r2SCAN meta-GGA run on Cu(111) loaded with 9.1 Cl per nm², starting from the bare surface, one impact of a neutral 15 eV Ar atom, along the normal, straight-in line passing 0.84 Å from Cl (z = +1.6 Å) and 0.17 Å from Cu (z = −0.4 Å), z from the top, slab at 0 K (remark: not checked against measurements; the adsorbed layer starts crowded, so much of this may come from its strain's release; a longer run might end differently; one trajectory, not a mean) finished: lasting energy change (of the relaxed slab and whatever left it, at rest, over the untouched slab and the free projectile) = -2.06 eV
rev-vdW-DF2 run on reaction Ir(MeCp)(cod)* → Ir(MeCp)* + cod* on Ir(111) precovered with 1.2 (MeCp) per nm², 1.61 nm² cell, cod: 1,5-cyclooctadiene (remark: this method missed its lab check on clean surfaces' barriers; a lower path, on which other bonds change too, may exist; DFT didn't follow the whole path; it binds differently on the clean surface; the clean surface's value is doubtful) finished: energy of the transition state less that on the clean surface, both relative to the gas = 0.57 eV
DD-r2SCAN run on argutite (GeO2), osmium substitutional on germanium (Os_Ge), lowest-energy configuration for each charge state (remark: not checked against measurements) finished: lowest principal value of the elastic dipole (positive if it expands the crystal) (charge +2, Fermi level at the valence band top) = 5.8 eV, middle principal value of the elastic dipole (positive if it expands the crystal) (charge +2, Fermi level at the valence band top) = 6.8 eV, highest principal value of the elastic dipole (positive if it expands the crystal) (charge +2, Fermi level at the valence band top) = 17.1 eV
r2SCAN on HSE06 geometries run on antiferrodistortive SrTiO3, pair made of a fluorine substitutional on oxygen and an aluminum substitutional on titanium (F_O–Al_Ti), charge +1, spin 1/2, on the O site with 4 Sr and 2 Ti at a mean 2.49 Å, about C1 symmetry, nucleus: O with 2 Ti at 1.93 to 1.99 Å and 2 Sr at 2.65 to 2.66 Å, 2.83 Å from the atom with the most spin (remark: some of the distortion may be the host's own; in a test radical the isotropic part was over 25% off the all-electron value) finished: isotropic ¹⁷O hyperfine coupling a = -7.72 MHz, axial ¹⁷O hyperfine coupling b (A∥ = a + 2b) = -6.67 MHz